Simulation summary

HSE06 run on Pt4BSi (C2/m, No. 12) finished: density of electronic states g(E) within roughly 0.2 eV on either side of the Fermi level = 0.116 states/eV per atom